Computed values

MoO3-II
functional: optB88-vdW
remark: without LO-TO splitting
highest phonon wavenumber at q = 0 (without LO–TO splitting): 1012 cm^-1
measured: MoO3 (Pnma): highest zone-centre phonon = 996 cm⁻¹ (298 K, b_u Mo-O1 stretch, infrared spectroscopy)

ZnCd2Hg3Te6 [P3m1, trigonal]
functional: r2SCAN meta-GGA
calculated band gap: 0.2 eV